First-principles data

- monoclinic HfO2(010) between TiN(001) electrodes with 7.5 more O per nm², Hf atom (bonded to 1 F at 2.02 Å and 5 O at 2.02 to 2.19 Å; bonded to the added F; 3.1 Å into the monoclinic HfO2(010) from the electrode's outer plane) at F on O's site (1.6 Å into the monoclinic HfO2(010) from the electrode's outer plane) in a stack: r²SCAN ΔSCF (remark: atoms' shifts narrowly missed their lab check; one small model of the interface; the oxide's binding energies are probably too high) Hf 4f binding energy relative to gas-phase HfF4 (solid referenced to the Fermi level, gas to the vacuum level) -8.47 eV